First-principles data

Calculations on La4Al2O (I4/mmm) (+1.2% shear strain between [110] and [001]) with SG4 yield a computed band gap of 0.00 eV.